Simulation summary

Ba2 Bi3 P1 Zn4 (No. 21), +1.5% biaxial strain in the (001) plane by DFT-PBEsol -> lowest optical phonon at the zone centre (negative if imaginary) 36.29 cm⁻¹
CdInAlTe4 (I-4), on the lattice of ZnInAlTe4 by HISS+SOC -> lowest optical phonon at the zone centre (negative if imaginary) 53.31 cm⁻¹
In1 La1 S2 (No. 166) by WC -> lowest optical phonon at the zone centre (negative if imaginary) 57.32 cm⁻¹
SrLaAg2Ge2 (P-3m1) by DFT-PBEsol (remark: doubtful: it relaxed to a cell whose proportions differ from the given one's by over 8%) -> lowest optical phonon at the zone centre (negative if imaginary) 53.34 cm⁻¹